Computed values

We ran r2SCANh on H2InRb (Cmcm) and found that its volume is 23.7 Å³ per atom. When BNb2Rh6 (P63mc) is calculated with r2SCAN meta-GGA, the density is 10.90 g/cm³, the energy above competing phases is 38 meV/atom, the cohesive energy is 6.28 eV/atom and the states at Fermi level is 0.67 per eV per atom. We ran r2SCAN+rVV10 on Cl6HgPb2 (P-1) and found that its volume is 25.7 Å³ per atom. When Cs5U2S4ICl8 (Immm) is calculated with r2SCAN+rVV10 (remark: the magnetic order is undecided), the net moment is 0.20 μB per atom. When matlockite-type lead bromofluoride is calculated with HSEsol, the calculated band gap is 3.37 eV. When 1T-Br2CGd2 is calculated with PBE+D3 (remark: the magnetic order is undecided), the largest atomic moment is 6.88 μB, the magnetisation is 1.36 T and the lead of parallel spins over the best other order is 0.0 meV per magnetic atom. We ran r2SCAN meta-GGA on Se2TlY (R-3m) and found that its energy of formation is -1.60 eV per atom. When delta-Al3Ni2 (P-3m1) (compare: elements) is calculated with BEEF-vdW, the formation energy in BEEF-vdW is -0.594 eV per atom and the spread of the formation energy over BEEF-vdW's ensemble is 0.089 eV per atom. Experiment gives it a formation enthalpy of -282.6 kJ/mol, or -0.5858 eV/atom (δ). We ran r2SCAN+rVV10 on SrAu2O2 (I41/amd) and found that its density is 9.97 g/cm³ and its cohesive energy is 4.26 eV/atom. When GaIrS3 (Cmc21) is calculated with r2SCAN meta-GGA, the electronic permittivity by r2SCAN is 8.69. When KNa2Bi (Fm-3m) is calculated with r2SCAN+rVV10, the calculated band gap is 0.60 eV. We ran PBE+U linear response, mean field on LiNi3FeO5 (Cm) (transition: Néel) and found that its mean-field Néel temperature by linear response is 389 K. When HfZrSi4 (I-4m2) is calculated with r2SCAN meta-GGA, the density is 6.42 g/cm³, the energy above competing phases is 5 meV/atom, the cohesive energy is 5.73 eV/atom and the states at Fermi level is 0.22 per eV per atom. We ran r2SCAN meta-GGA on NiS2Ti (P-3m1) and found that its density is 4.95 g/cm³, its energy above competing phases is 69 meV/atom, its cohesive energy is 4.93 eV/atom and its states at Fermi level is 0.32 per eV per atom. We ran r2SCAN+U, by a search for non-collinear orders on CuMnF4 (Pc) and found that its net moment with spins free to turn is 4.00 μB per formula unit. We ran r2SCAN meta-GGA on CrCs2Te2 (Ibam) and found that its energy of formation is -0.93 eV per atom. When BiMg2Na2Sb (P4mm) is calculated with rev-vdW-DF2, the density is 4.19 g/cm³ and the energy above competing phases is 2 meV/atom. We ran an optimally tuned hybrid with spin-orbit coupling on BaBe2(BO3)2 (Fddd) and found that its calculated band gap is 9.15 eV. We ran r2SCAN meta-GGA on Cu5Fe3S6Cl2 (I-43m) and found that its largest atomic moment is 3.35 μB, its magnetisation is 0.00 T and its lead of parallel spins over the best other order is -399 meV per magnetic atom. When BFKO4P (Cc) is calculated with r2SCAN meta-GGA, the volume is 11.7 Å³ per atom. When BiO6RbSi2 (C2) is calculated with HSE06 hybrid DFT, the calculated band gap is 5.52 eV. We ran r2SCAN meta-GGA on PbPt2Zr2 (P42/mnm) (nonmagnetic calculation) and found that its volume is 19.9 Å³ per atom. When AsCoTe (P212121) is calculated with r2SCAN meta-GGA, the density is 7.86 g/cm³, the energy above competing phases is 19 meV/atom, the cohesive energy is 3.49 eV/atom and the states at Fermi level is 0.18 per eV per atom. We ran LAK on K2Mg3SiP4 (C222) and found that its net moment is 0.00 μB per atom. We ran r2SCAN+rVV10 on CmBO3 (Pnma) and found that its volume is 11.5 Å³ per atom. We ran r2SCAN+D4 on Cl2Hg5O4 (C2/m) and found that its energy of formation is -0.51 eV per atom. We ran r2SCAN meta-GGA on Cu2HgS2 (P21/c) (no spin) and found that its energy of formation is -0.21 eV per atom. We ran AFQMC on cohesion (against r2SCAN) on BBeNaO3 (P-1) and found that its correction by AFQMC to the cohesive energy is -0.06 eV per atom. We ran r2SCAN meta-GGA on GeHgPd2 (Cmcm) and found that its shear modulus is 26 GPa and its Young's modulus is 72 GPa. We ran r2SCAN+rVV10 on Ni(NH3)2Cl2 (diamminenickel(II) chloride) (Imm2) and found that its net moment is 0.00 μB per atom. We ran GW (G₀W₀@r2SCAN) on CsSnF3 (cesium tin fluoride) (R3m) and found that its calculated band gap is 5.90 eV. When RhAs (rhodium monoarsenide) (F-43m) is calculated with r2SCAN+rVV10, the net moment is 0.00 μB per atom.